Computed values

The (100) surface of Ni6SnSe2 in I4mm (5.5 Å film) was studied in HSE06 hybrid DFT (remark: doubtful: it includes the strain energy of another functional's geometry), where its surface energy equals 1.20 J m⁻².

WPd4Au(110) in Pmmm, #47 (4.5 Å film) was studied in MS-PBEl (remark: doubtful: it includes the strain energy of another functional's geometry), where its surface energy equals 1.52 J m⁻².

SrHOCl(11-20) in P6_3mc, #186 (10.3 Å film) was studied in HISS (remark: doubtful: it includes the strain energy of another functional's geometry), where its surface energy equals 0.46 J m⁻².

ordered In0.5Ga0.5Bi(110) in I-42d, #122 (6.9 Å film) was studied in r2SCAN meta-GGA, where its surface energy equals 0.37 J m⁻².

LaYNi4Sn2(11-20) in P-6m2, #187 (6.5 Å film) was studied in DFT (PBEsol), where its surface energy equals 1.43 J m⁻².

The (10-10) surface of Sc2Zn3Al in P63/mmc (13.6 Å film) was studied in DFT-LDA (remark: doubtful: it includes the strain energy of another functional's geometry), where its surface energy equals 1.59 J m⁻².

VAl12(001) in Im-3, #204 (7.5 Å film) was studied in DFT (PBEsol), where its surface energy equals 1.23 J m⁻².

Within r2SCAN+D3(BJ), the (110) surface of BaVS3 in C2221 (22.9 Å film) (remark: doubtful: it includes the strain energy of another functional's geometry) is found to have a surface energy of 0.39 J m⁻².

Within r2SCAN meta-GGA, W2MoCo3(110) in Pmm2, #25 (8.5 Å film) is found to have a surface energy of 2.74 J m⁻².

Within HSE06 hybrid DFT, the (010) surface of Cd2Zn3Se2Te3 in Cm (4.3 Å film) is found to have a surface energy of 0.22 J m⁻².

Within r2SCAN meta-GGA, Hf3Cu4Si2(10-10) in P-62m, #189 (21.6 Å film) is found to have a surface energy of 2.37 J m⁻².

Within DFT (PBEsol), MgSc2Pt2(100) in P4/mbm, #127 (11.2 Å film) is found to have a surface energy of 1.62 J m⁻².

Rh3Ga(311) in Pm-3m, #221 (11.4 Å film) was studied in r2SCAN+SOC (remark: doubtful: it includes the strain energy of another functional's geometry), where its surface energy equals 2.00 J m⁻².

Sc3GaO(110) in Cmcm, #63 (12.7 Å film) was studied in r2SCAN meta-GGA, where its surface energy equals 1.46 J m⁻².

Within DFT (PBEsol), the (10-10) surface of CaCu2Si in R-3m (4.7 Å film) is found to have a surface energy of 1.21 J m⁻².

ZrIrCu(100) in Cmcm, #63 (8.4 Å film) was studied in vdW-DF3-opt1 (remark: doubtful: it includes the strain energy of another functional's geometry), where its surface energy equals 2.25 J m⁻².

Within r2SCAN meta-GGA, CoCrP2(010) in P2_1/m, #11 (10.7 Å film) (remark: doubtful: it includes the strain energy of another functional's geometry) is found to have a surface energy of 1.83 J m⁻².

Within r2SCAN meta-GGA, MgTe2(010) in Pnnm, #58 (10.6 Å film) is found to have a surface energy of 0.33 J m⁻².

TiNi2Cu(110) in P4/mmm, #123 (8.6 Å film) was studied in vdW-DF3-opt1 (remark: doubtful: it includes the strain energy of another functional's geometry), where its surface energy equals 1.92 J m⁻².

Pd4AgSn(100) in C2/m, #12 (8.4 Å film) was studied in PET-OMAD-S (machine-learned potential), where its surface energy equals 1.59 J m⁻².

La2Pd6In(10-11) in P-3m1, #164 (3.9 Å film) was studied in DFT (PBEsol), where its surface energy equals 1.21 J m⁻².

CoPtCu2(100) in I4/mmm, #139 (5.5 Å film) was studied in MS-B86bl (remark: doubtful: it includes the strain energy of another functional's geometry), where its surface energy equals 1.80 J m⁻².

Within DFT (PBEsol), TaNi6Cu5(001) in P2/m, #10 (12.2 Å film) is found to have a surface energy of 1.93 J m⁻².

Within PET-OMat-S (machine-learned potential), YAuSi(10-10) in P-62m, #189 (18.0 Å film) is found to have a surface energy of 1.33 J m⁻².